First-principles data

| Compound | Space group | Theory | Result | experiment |
|---|---|---|---|---|
| Sr6In2O | Fm-3m | r2SCAN+rVV10 | density 4.31 g/cm³; energy above competing phases 51 meV/atom; cohesive energy 3.13 eV/atom; states at Fermi level 0.65 per eV per atom | - |
| Y3Ga5O12 | Ia-3d | r2SCAN meta-GGA | density 5.79 g/cm³; energy above competing phases -49 meV/atom; cohesive energy 5.85 eV/atom | density = 5.799 g/cm³ (garnet) |
| Ba | Im-3m | r2SCAN+rVV10 | density 3.63 g/cm³; cohesive energy 2.23 eV/atom; states at Fermi level 1.137 per eV per atom | density = 3.62 g/cm³ (298 K), cohesive energy = 1.843 eV per atom (standard enthalpy of atomization) |
| hexagonal intermetallic Hg₇Cd₄ | #187 | r2SCAN meta-GGA | density 11.45 g/cm³; energy above competing phases 16 meV/atom; cohesive energy 0.67 eV/atom; states at Fermi level 0.29 per eV per atom | - |